Simulation summary

gas-phase oxidative addition of HCl to RhH(PF₃)₃ to form RhH₂Cl(PF₃)₃ | ωB97X-D3(BJ) | ΔS‡(298 K, 1 bar) relative to separated reactants on the singlet surface: -145.5 J/(mol K) | ZPE contribution to ΔH‡ relative to the separated reactants on the singlet surface: 0.6 kJ mol⁻¹
gas-phase protolysis Mo((CH3)3CN)2(N(CH3)2)2 + CH3OH → Mo((CH3)3CN)2(N(CH3)2)(CH3O) + HN(CH3)2 | ωB97X-D3(BJ) | ΔS‡(298 K, 1 bar) relative to separated reactants on the singlet surface: -199.3 J/(mol K) | ZPE contribution to ΔH‡ relative to the separated reactants on the singlet surface: -0.5 kJ mol⁻¹
gas-phase protolysis NbH3Cp2 + HI → NbH2Cp2I + H2 | ωB97X-D3(BJ) | ΔS‡(298 K, 1 bar) relative to separated reactants on the singlet surface: -123.3 J/(mol K) | ZPE contribution to ΔH‡ relative to the separated reactants on the singlet surface: 3.6 kJ mol⁻¹
Al(C₂H₅)₃ + NH₂ → Al(C₂H₄)(C₂H₅)₂ + NH₃ (abstraction, gas phase) | ωB97X-D3(BJ) | entropy of activation at 298 K with respect to the free reactants (doublet channel, 1 bar standard state): -163.4 J/(mol K) | ΔZPVE from the separated reactants to the doublet TS: 4.4 kJ mol⁻¹
the gas-phase silylation Ni(tmeda)Cl2 + SiH2Cl2 → Ni(SiHCl2)(tmeda)Cl + HCl, tmeda: tetramethylethylenediamine | ωB97X-D3(BJ) (ωB97X-V for some structures) | ΔS‡(298 K, 1 bar) from separated reactants on the triplet surface: -177.9 J/(mol K) | zero-point vibrational energy (ZPVE) contribution to the enthalpy of activation from the isolated reactants on the triplet surface: -7.6 kJ mol⁻¹
gas-phase formation of Re(SiCl₃)F₅ and SiCl₃F from ReF₆ and Si₂Cl₆ by silylation | ωB97X-D3(BJ) | entropy of activation at 298 K with respect to the free reactants (doublet channel, 1 bar standard state): -192.2 J/(mol K) | ΔZPVE from the separated reactants to the doublet TS: 6.1 kJ mol⁻¹
gas-phase oxidative addition Ru(Me-amd)2(CO) + CH3OH → RuH(Me-amd)2(CH3O)(CO), Me-amd: N,N'-dimethylacetamidinate | ωB97X-D3(BJ) | ΔS‡(298 K, 1 bar) relative to separated reactants on the singlet surface: -194.2 J/(mol K) | ZPE contribution to ΔH‡ relative to the separated reactants on the singlet surface: -1.0 kJ mol⁻¹
protonolysis reaction Pt(CH₂CHCH₂)₂(g) + HBr(g) → Pt(CH₂CHCH₂)Br(g) + CH₃CHCH₂(g) | ωB97X-D3(BJ) | ΔS‡(298 K, 1 bar) relative to separated reactants on the singlet surface: -132.8 J/(mol K) | ZPE contribution to ΔH‡ relative to the separated reactants on the singlet surface: 1.6 kJ mol⁻¹
homogeneous gas reaction in which AlH(CH₃)₂ and SiCl(CH₃)₃ swap ligands to yield AlH(CH₃)Cl and Si(CH₃)₄ | ωB97X-D3(BJ) | ΔS‡(298 K, 1 bar) relative to separated reactants on the singlet surface: -188.6 J/(mol K) | ZPE contribution to ΔH‡ relative to the separated reactants on the singlet surface: 9.4 kJ mol⁻¹
protonolysis reaction TaFI₄(g) + HF(g) → TaF₂I₃(g) + HI(g) | ωB97X-D3(BJ) | ΔS‡(298 K, 1 bar) relative to separated reactants on the singlet surface: -139.0 J/(mol K) | ZPE contribution to ΔH‡ relative to the separated reactants on the singlet surface: -6.7 kJ mol⁻¹
the gas-phase protolysis SiCl(CH3)3 + CH3CH2OH → SiCl(CH3)2(OCH2CH3) + CH4 | ωB97X-D3(BJ) | ΔS‡(298 K, 1 bar) relative to separated reactants on the singlet surface: -169.9 J/(mol K) | ZPE contribution to ΔH‡ relative to the separated reactants on the singlet surface: -3.7 kJ mol⁻¹
gas-phase oxidative addition of HF to RhCl₃ to form RhHCl₃F | ωB97X-D3(BJ) (remark: a ground state's spin is unsure) | ΔS‡(298 K, 1 bar) from separated reactants on the triplet surface: -123.4 J/(mol K) | zero-point vibrational energy (ZPVE) contribution to the enthalpy of activation from the isolated reactants on the triplet surface: -4.2 kJ mol⁻¹
gas-phase abstraction Rh(C2H4)2(acac) + F → Rh(CH3C(O)CHC(CH2)O)(C2H4)2 + HF, acac: acetylacetonate | ωB97X-D3(BJ) | entropy of activation at 298 K with respect to the free reactants (doublet channel, 1 bar standard state): -135.0 J/(mol K) | ΔZPVE from the separated reactants to the doublet TS: -9.2 kJ mol⁻¹
the gas-phase abstraction Al(CH3CH(CH3)O)(CH3)2 + Br → Al(CH3CH(CH3)O)(CH2)(CH3) + HBr | ωB97X-D3(BJ) | entropy of activation at 298 K with respect to the free reactants (doublet channel, 1 bar standard state): -122.2 J/(mol K) | ΔZPVE from the separated reactants to the doublet TS: -15.1 kJ mol⁻¹
gas-phase Rh(C₂H₄)₂(acac) + CH₃CH₂I oxidative addition yielding Rh(C₂H₄)₂(C₂H₅)(acac)I, acac: acetylacetonate | ωB97X-D3(BJ) | ΔS‡(298 K, 1 bar) relative to separated reactants on the singlet surface: -177.6 J/(mol K) | ZPE contribution to ΔH‡ relative to the separated reactants on the singlet surface: 0.9 kJ mol⁻¹
the gas-phase protolysis Pt(CH3)(NH2)(cod) + NH3 → Pt(NH2)2(cod) + CH4, cod: 1,5-cyclooctadiene | ωB97X-D3(BJ) | ΔS‡(298 K, 1 bar) relative to separated reactants on the singlet surface: -158.2 J/(mol K) | ZPE contribution to ΔH‡ relative to the separated reactants on the singlet surface: -6.6 kJ mol⁻¹
gas-phase protolysis Hf(N(CH3)2)3Cp + CH3OH → Hf(N(CH3)2)2(CH3O)Cp + HN(CH3)2 | ωB97X-D3(BJ) | ΔS‡(298 K, 1 bar) relative to separated reactants on the singlet surface: -196.0 J/(mol K) | ZPE contribution to ΔH‡ relative to the separated reactants on the singlet surface: 2.5 kJ mol⁻¹
protonolysis reaction IrCl₃(g) + H₂O₂(g) → Ir(OOH)Cl₂(g) + HCl(g) | ωB97X-D3(BJ) | ΔS‡(298 K, 1 bar) from separated reactants on the triplet surface: -167.6 J/(mol K) | zero-point vibrational energy (ZPVE) contribution to the enthalpy of activation from the isolated reactants on the triplet surface: -8.0 kJ mol⁻¹
protonolysis reaction MoO₂BrF(g) + HF(g) → MoO₂F₂(g) + HBr(g) | ωB97X-D3(BJ) | ΔS‡(298 K, 1 bar) relative to separated reactants on the singlet surface: -139.5 J/(mol K) | ZPE contribution to ΔH‡ relative to the separated reactants on the singlet surface: -5.0 kJ mol⁻¹
gas-phase ligand exchange MoO2(acac)2 + SiH(CH3)3 → MoH(O)2(acac) + Si(CH3)3(OC(CH3)(CHC(CH3)(O))), acac: acetylacetonate | ωB97X-D3(BJ) | ΔS‡(298 K, 1 bar) relative to separated reactants on the singlet surface: -184.0 J/(mol K) | ZPE contribution to ΔH‡ relative to the separated reactants on the singlet surface: 2.7 kJ mol⁻¹
the gas-phase protolysis Si(OCH3)3(OH) + H2O → Si(OCH3)2(OH)2 + CH3OH | ωB97X-D3(BJ) | ΔS‡(298 K, 1 bar) relative to separated reactants on the singlet surface: -182.7 J/(mol K) | ZPE contribution to ΔH‡ relative to the separated reactants on the singlet surface: 6.9 kJ mol⁻¹
Sc(N(CH₃)₂)3 + H → Sc(CH₃NCH₂)(N(CH₃)₂)2 + H₂ in the gas phase | ωB97X-D3(BJ) | entropy of activation at 298 K with respect to the free reactants (doublet channel, 1 bar standard state): -90.5 J/(mol K) | ΔZPVE from the separated reactants to the doublet TS: 0.3 kJ mol⁻¹
gas-phase ligand exchange between SiH(CH₃)₃ and SiH₃N(CH₃)₂ to give SiH(CH₃)₂(N(CH₃)₂) and SiH₃CH₃ | ωB97X-D3(BJ) | ΔS‡(298 K, 1 bar) relative to separated reactants on the singlet surface: -206.5 J/(mol K) | ZPE contribution to ΔH‡ relative to the separated reactants on the singlet surface: 12.7 kJ mol⁻¹
protonolysis reaction SnCl₂(g) + CH₃SH(g) → Sn(CH₃S)Cl(g) + HCl(g) | ωB97X-D3(BJ) | ΔS‡(298 K, 1 bar) relative to separated reactants on the singlet surface: -163.1 J/(mol K) | ZPE contribution to ΔH‡ relative to the separated reactants on the singlet surface: -2.2 kJ mol⁻¹